DFT results

[DFT (r2SCAN)] Ta3W13 (Amm2), neutral W vacancy (site 1 of 7), 32-atom cell: density of states within about 0.4 eV of the Fermi level = 0.475 states/eV per atom
[DFT (LDA)] body-centered cubic molybdenum, substitutional Ti, on 1 of 32 sublattice sites: density of states within about 0.4 eV of the Fermi level = 0.616 states/eV per atom
[DFT-PBEsol] Sc6PtSe5 (C2/m): density of states within about 0.4 eV of the Fermi level = 0.477 states/eV per atom, shear modulus (Hill average) = 48.94 GPa, Young's modulus (Hill average) = 122.8 GPa, Poisson's ratio (Hill average) = 0.254, longitudinal speed of sound in a polycrystal = 4.974 km/s, transverse speed of sound in a polycrystal = 2.855 km/s
[DFT (r2SCAN)] CrSn4Se8 (R-3m), neutral B at an interstitial site, simulation box of 26 atoms: density of states within about 0.4 eV of the Fermi level = 0.281 states/eV per atom, spin polarisation near the Fermi level = 23.13 %, net spin moment of the cell = 6.599 μB, largest spin moment on one atom = 3.409 μB
[DFT (r2SCAN)] Sc3Ni7P4 (C2/m), neutral Ni vacancy (site 1 of 4), 28-atom cell: density of states within about 0.4 eV of the Fermi level = 0.578 states/eV per atom
[hybrid DFT (HSE06)] Si5C (P-4m2), neutral Si vacancy defect (site 2 of 6), simulation box of 48 atoms (remark: doubtful): density of states within about 0.4 eV of the Fermi level = 0.092 states/eV per atom
[rev-vdW-DF2] LaRuGe3 (I4mm), Si substituting for Ge (5-fold site), on 1 of 15 sublattice sites: density of states within about 0.4 eV of the Fermi level = 0.380 states/eV per atom
[DFT-PBEsol] HfNbAu (P4/nmm), Ta substituting for Hf, on 1 of 8 sublattice sites: density of states within about 0.4 eV of the Fermi level = 0.763 states/eV per atom
[WC] MoW3Au8 (Imm2): density of states within about 0.4 eV of the Fermi level = 0.772 states/eV per atom
[DFT (LDA)] Ta5Te2, Sb substituting for Ta (next to 13 Ta and 1 Te) in a sheet, on 1 of 20 sublattice sites: density of states within about 0.4 eV of the Fermi level = 0.656 states/eV per atom
[r2SCAN+rVV10] WMn4Ru (F-43m), Hf substituting for W, on 1 of 4 sublattice sites (remark: doubtful: the average over energy may be far from the value at the Fermi level itself, and can even change the other way): density of states within about 0.4 eV of the Fermi level = 1.062 states/eV per atom
[DFT (r2SCAN)] La5Ag2In (I4/mcm): density of states within about 0.4 eV of the Fermi level = 1.218 states/eV per atom
[HSE03] Zr3Ru2Si4 (C2/m), neutral Si vacancy defect (9-fold site), simulation box of 27 atoms: density of states within about 0.4 eV of the Fermi level = 0.432 states/eV per atom
[optB88-vdW] Sc2NO (R-3m), Lu substituting for Sc, on 1 of 26 sublattice sites: density of states within about 0.4 eV of the Fermi level = 0.268 states/eV per atom
[hybrid DFT (HSE06)] CuNi5Se8 (F-43m): density of states within about 0.4 eV of the Fermi level = 0.458 states/eV per atom
[MS0] SrLaPt2P2 (P63/mmc): density of states within about 0.4 eV of the Fermi level = 0.320 states/eV per atom